DFT results

r²SCAN+U run on triclinic Am2CoO4 [P-1, #2] finished: magnetization M = 1.34 μB per atom
DFT (r2SCAN) run on La4Mg3Ag [P4/mmm] finished: magnetization M = 0.01 μB per atom
DFT (r2SCAN) run on tetragonal In5CrCa [P4/mmm, #123] finished: magnetization M = 0.51 μB per atom
DFT (r2SCAN) run on monoclinic SrLaB2O6 [C2/c, #15] finished: magnetization M = 0.00 μB per atom
r²SCAN+rVV10 run on monoclinic NpAcCs2Se4 [P2/m, #10] finished: magnetization M = 0.50 μB per atom
DFT (r2SCAN) run on tetragonal FeHf2Si2 [P4/mbm, #127] finished: magnetization M = 0.00 μB per atom
DFT (r2SCAN) run on rhombohedral Co12YB6 [R-3m, #166] finished: magnetization M = 0.51 μB per atom; vs observed: saturation moment per atom 0.289 μB (SrNi12B6 type, 77 K)
DFT (r2SCAN) run on monoclinic Fe2La5 [C2/c, #15] finished: magnetization M = 0.00 μB per atom
r²SCAN+U run on monoclinic MnTeO4 [P21/c, #14] finished: magnetization M = 0.00 μB per atom
DFT (r2SCAN) run on monoclinic Ir3AcBa4O12 [C2/m, #12] finished: magnetization M = 0.00 μB per atom
DFT (r2SCAN) run on orthorhombic MnNbTi [Imma, #74] finished: magnetization M = 0.19 μB per atom
DFT (r2SCAN) run on hexagonal FeMnP [P-62m, #189] finished: magnetization M = 1.50 μB per atom
DFT (r2SCAN) run on tetragonal Cu2EuLiF8 [I422, #97] finished: magnetization M = 0.67 μB per atom
DFT (r2SCAN) run on Ba2GdO3Br [P4/nmm] finished: magnetization M = 0.00 μB per atom
r²SCAN+U run on tetragonal Cu3Tl4F10 [I4/mmm, #139] finished: magnetization M = 0.00 μB per atom
r²SCAN+U run on rhombohedral RhNi3O6 [R-3, #148] finished: magnetization M = 0.30 μB per atom
DFT (r2SCAN) run on orthorhombic Bi3PbO7 [C2221, #20] finished: magnetization M = 0.00 μB per atom
DFT (r2SCAN) run on hexagonal Co3YB2 [P6/mmm, #191] finished: magnetization M = 0.00 μB per atom
DFT (r2SCAN) run on Zr2MnNi9 [P4/mmm] finished: magnetization M = 0.47 μB per atom
DFT (r2SCAN) run on V2CoNi [P4/mmm] finished: magnetization M = 0.00 μB per atom
r²SCAN+rVV10 run on hexagonal CeRbPo2 [P63/mmc, #194] finished: magnetization M = 0.00 μB per atom
DFT (r2SCAN) run on tetragonal AgScLa4 [P4/mmm, #123] finished: magnetization M = 0.05 μB per atom
DFT (r2SCAN) run on La2Co3 [Fdd2] finished: magnetization M = 0.61 μB per atom
r²SCAN+U run on monoclinic CuSeO4 [C2/c, #15] finished: magnetization M = 0.17 μB per atom
DFT (r2SCAN) run on tetragonal PtY4 [I4/m, #87] finished: magnetization M = 0.00 μB per atom
DFT (r2SCAN) run on monoclinic In2NiCa8 [C2/m, #12] finished: magnetization M = 0.00 μB per atom
r²SCAN+rVV10 run on rhombohedral Cr4PbSe8 [R-3m, #166] finished: magnetization M = 0.81 μB per atom
DFT (r2SCAN) run on NiCrTe3 [R-3] finished: magnetization M = 0.82 μB per atom
DFT (r2SCAN) run on tetragonal Al4Ir5V [P4/mmm, #123] finished: magnetization M = 0.00 μB per atom
DFT (r2SCAN) run on rhombohedral ordered Sr0.8Ca0.2 [R-3m, #166] finished: magnetization M = 0.13 μB per atom
DFT (r2SCAN) run on tetragonal Cu3KRb4F12 [I4/mmm, #139] finished: magnetization M = 0.00 μB per atom
DFT (r2SCAN) run on rhombohedral AlCr2V2 [R-3m, #166] finished: magnetization M = 0.00 μB per atom